Computed values

Q: What does r2SCAN ΔSCF on r2SCAN+rVV10 geometries give for a surface Ga atom (bonded to H and 3 O; 1.0 Å below the adsorbate-free surface's top heavy atom) beside reacted B2H6 (split into B2H5 (on O) and H (on Ga)) on amorphous InGaZnO4 with 6.9 OH per nm² (coverage 0.86 per nm²) (remark: its lab check passed, but had no case like this; one small patch, and a learned potential made the glass; the surface is metastable, as it has a lower form; its calibration, in a metal, may not carry over; other products may be lower)?
A: The Ga 2p3/2 core ionization energy (relative to the vacuum level of the surface with no adsorbate, calibrated using one experimental peak) is 1121.99 eV.